DFT results

crystal, symmetry, case, functional, remark, result
Mn3GeC, Pm-3m, -, PBEsol+DMFT, -, largest persistent d-electron local moment in the paramagnet 1.018 μ_B; maximum instantaneous local moment of a d shell 2.144 μ_B
L21 Co₂FeSi, -, -, PBEsol+DMFT, -, largest persistent d-electron local moment in the paramagnet 2.496 μ_B; maximum instantaneous local moment of a d shell 2.706 μ_B
PdAu₄In, P-1, -, PBEsol+DMFT, -, largest persistent d-electron local moment in the paramagnet 0.015 μ_B; maximum instantaneous local moment of a d shell 0.631 μ_B; quasiparticle mass enhancement 1.008
YMnPdSi₂, I-4m2, "(100) face, thickness t = 8.0 Å", PBEsol+DMFT, -, largest persistent d-electron local moment in the paramagnet 3.457 μ_B; maximum instantaneous local moment of a d shell 3.607 μ_B
Mn₂Fe₅Ni₇, P4/mmm, -, PBEsol+DMFT, -, largest persistent d-electron local moment in the paramagnet 2.364 μ_B; maximum instantaneous local moment of a d shell 2.891 μ_B
ScNi₅, P6/mmm, "Al_Ni center (6-fold site), x_Al = 10%", PBEsol+DMFT, -, largest persistent d-electron local moment in the paramagnet 0.143 μ_B; maximum instantaneous local moment of a d shell 1.016 μ_B
Cr₂PdTe₆, P-31m, "2D form, 1-layer", PBEsol+DMFT, -, largest persistent d-electron local moment in the paramagnet 3.159 μ_B; maximum instantaneous local moment of a d shell 3.409 μ_B
MoNiP, Pnma, -, PBEsol+DMFT, -, largest persistent d-electron local moment in the paramagnet 0.197 μ_B; maximum instantaneous local moment of a d shell 1.769 μ_B; quasiparticle mass enhancement 1.195
VBr₂, P-3m1, "neutral Brᵢ center, 27-atom supercell", PBEsol+DMFT, not the ground state, largest persistent d-electron local moment in the paramagnet 2.991 μ_B; maximum instantaneous local moment of a d shell 3.087 μ_B
WFePd6, P4/mmm, "neutral W vacancy, 32-atom cell", PBEsol+DMFT, -, largest persistent d-electron local moment in the paramagnet 3.067 μ_B; maximum instantaneous local moment of a d shell 3.158 μ_B
TaNb₂Ge₆, C222, -, PBEsol+DMFT, -, largest persistent d-electron local moment in the paramagnet 0.104 μ_B; maximum instantaneous local moment of a d shell 1.726 μ_B; quasiparticle mass enhancement 1.051
MoAlN₂, P3m1, -, PBEsol+DMFT, -, largest persistent d-electron local moment in the paramagnet 0.284 μ_B; maximum instantaneous local moment of a d shell 1.786 μ_B
MgMnBi₂S₄Cl₂, C2/m, "(010) face, thickness t = 5.7 Å", PBEsol+DMFT, not the ground state, largest persistent d-electron local moment in the paramagnet 4.788 μ_B; maximum instantaneous local moment of a d shell 4.809 μ_B
Mn₂Ge, P6₃/mmc, -, PBEsol+DMFT, -, largest persistent d-electron local moment in the paramagnet 3.242 μ_B; maximum instantaneous local moment of a d shell 3.464 μ_B
RhPO₅, C2/c, -, PBEsol+DMFT, -, largest persistent d-electron local moment in the paramagnet 0.433 μ_B; maximum instantaneous local moment of a d shell 1.494 μ_B
zinc-blende GaSb, -, "Ru_Ga center, 1 out of 16", PBEsol+DMFT, -, largest persistent d-electron local moment in the paramagnet 0.327 μ_B; maximum instantaneous local moment of a d shell 1.426 μ_B
Mn₆Fe₅Ge, Cmmm, -, PBEsol+DMFT, -, largest persistent d-electron local moment in the paramagnet 1.819 μ_B; maximum instantaneous local moment of a d shell 2.562 μ_B
Mn₃Ir, Pm-3m, "neutral Cᵢ center, 32-atom supercell", PBEsol+DMFT, -, largest persistent d-electron local moment in the paramagnet 3.719 μ_B; maximum instantaneous local moment of a d shell 3.856 μ_B
NiBiSe, P2₁3, -, PBEsol+DMFT, -, largest persistent d-electron local moment in the paramagnet 0.125 μ_B; maximum instantaneous local moment of a d shell 1.005 μ_B; quasiparticle mass enhancement 1.356
Fe₂CoPtNi₂, P4mm, -, PBEsol+DMFT, -, largest persistent d-electron local moment in the paramagnet 2.357 μ_B; maximum instantaneous local moment of a d shell 2.669 μ_B
rutile VO₂, P4₂/mnm, -, PBEsol+DMFT, -, largest persistent d-electron local moment in the paramagnet 0.646 μ_B; maximum instantaneous local moment of a d shell 1.573 μ_B; quasiparticle mass enhancement 2.042
Ta4Co5IrAl6, Fmm2, -, PBEsol+DMFT, -, largest persistent d-electron local moment in the paramagnet 0.504 μ_B; maximum instantaneous local moment of a d shell 1.517 μ_B; quasiparticle mass enhancement 1.425
NiS6F2, C2/m, "sheet, 1 layer", PBEsol+DMFT, not the ground state, largest persistent d-electron local moment in the paramagnet 1.896 μ_B; maximum instantaneous local moment of a d shell 1.931 μ_B
NbPd, P4/mmm, "(110) face, thickness t = 9.8 Å", PBEsol+DMFT, -, largest persistent d-electron local moment in the paramagnet 0.323 μ_B; maximum instantaneous local moment of a d shell 1.835 μ_B; quasiparticle mass enhancement 1.172
TiPtCu₄, F-43m, "Sc_Ti center, 1 out of 4", PBEsol+DMFT, -, largest persistent d-electron local moment in the paramagnet 0.113 μ_B; maximum instantaneous local moment of a d shell 1.652 μ_B
ScCr₂AlS₆, R3, "Ga_Al center, 1 out of 4", PBEsol+DMFT, -, largest persistent d-electron local moment in the paramagnet 3.097 μ_B; maximum instantaneous local moment of a d shell 3.312 μ_B
TiIrCo₄, F-43m, "Nb_Ti center, x_Nb = 25%", PBEsol+DMFT, -, largest persistent d-electron local moment in the paramagnet 0.607 μ_B; maximum instantaneous local moment of a d shell 1.738 μ_B
W₄Mn, I4/m, "(100) face, thickness t = 3.4 Å", PBEsol+DMFT, -, largest persistent d-electron local moment in the paramagnet 3.296 μ_B; maximum instantaneous local moment of a d shell 3.480 μ_B
Mn10Ge3Si3, P-62m, "neutral Mn vacancy (next to 3 Ge, 2 Mn and 3 Si), 32-atom cell", PBEsol+DMFT, -, largest persistent d-electron local moment in the paramagnet 3.011 μ_B; maximum instantaneous local moment of a d shell 3.293 μ_B
MgNi₄Sb, F-43m, -, PBEsol+DMFT, -, largest persistent d-electron local moment in the paramagnet 0.141 μ_B; maximum instantaneous local moment of a d shell 0.987 μ_B
CrMn₂Ga, Fm-3m, "neutral Mn_Cr center, 32-atom supercell", PBEsol+DMFT, -, largest persistent d-electron local moment in the paramagnet 2.247 μ_B; maximum instantaneous local moment of a d shell 2.759 μ_B
NbC, Amm2, -, PBEsol+DMFT, -, largest persistent d-electron local moment in the paramagnet 0.127 μ_B; maximum instantaneous local moment of a d shell 1.659 μ_B; quasiparticle mass enhancement 1.091